{"compound": "Fr₂KInF₆", "space_group": "Fm3̄m", "method": "HSE06 hybrid DFT", "calculated VBM–CBM gap [eV]": 7.55}
{"compound": "RbPb₂PuCl₈", "space_group": "P1̄", "method": "r2SCAN+U", "calculated VBM–CBM gap [eV]": 1.95}